Crystal & Space group & System & Theory & Remark & Result & lab value \\
\hline
ordered W$_{0.5}$Mo$_{0.5}$Se$_{0.75}$Te$_{1.25}$ & P3m1 & - & DFT-LDA & doubtful: the gap is so narrow that the bands may be inverted & hole effective mass (harmonic mean over directions) 0.715 m_e & - \\
B4AlNAs4 & R3m & - & r2SCAN meta-GGA & - & hole effective mass (harmonic mean over directions) 0.303 m_e & - \\
MgMnF$_4$ & P4/mmm & - & DFT (PBE) & doubtful & hole effective mass (harmonic mean over directions) 5.332 m_e & - \\
BiMnS$_3$ & C2/m & ε$_{biax}$ = +2.25% in the (010) plane, all other strains zero & DFT-LDA & doubtful & hole effective mass (harmonic mean over directions) 0.940 m_e & - \\
cadmium(II) sulfide & P3m1 & -3% (0001) biaxial strain & DFT (PBEsol) & - & hole effective mass (harmonic mean over directions) 0.297 m_e; strain energy 14.88 meV/atom; mean in-plane normal stress in the tension-positive convention -3.024 GPa & unstrained CdS (P63mc): hole mass 0.8 m_e (density-of-states) \\
GeSi$_2$O$_6$ & C2 & - & r2SCAN meta-GGA & doubtful & hole effective mass (harmonic mean over directions) 3.550 m_e & - \\
In2PO5 & P-1 & - & DFT (PBE) & doubtful & hole effective mass (harmonic mean over directions) 2.117 m_e & - \\
Cd3ZnS3Se & Imm2 & - & DFT (PBEsol) & - & hole effective mass (harmonic mean over directions) 0.290 m_e; total-energy difference E − E(ordered R3m) 1.403 meV/atom & - \\
BT2 & C2 & ε$_{biax}$ = -3.6% in the (100) plane, all other strains zero & DFT (PBEsol) & - & hole effective mass (harmonic mean over directions) 2.124 m_e; strain energy 35.79 meV/atom; mean in-plane normal stress in the tension-positive convention -13.93 GPa & - \\
ordered Hf$_{0.5}$Zr$_{0.5}$Si$_{0.5}$Ge$_{0.5}$O$_4$ & I-4m2 & +3.6% (001) biaxial strain & PBE+rVV10L & - & hole effective mass (harmonic mean over directions) 2.453 m_e; strain energy 27.95 meV/atom; mean in-plane normal stress in the tension-positive convention 10.55 GPa & - \\
Ca$_2$PbBr$_6$ & P-3m1 & - & LAK & - & hole effective mass (harmonic mean over directions) 0.975 m_e & - \\
ordered SnS$_{0.25}$Se$_{0.75}$ & Pm & uniaxial [001] strain of +1% & DFT (PBE) & doubtful & hole effective mass (harmonic mean over directions) 0.371 m_e & - \\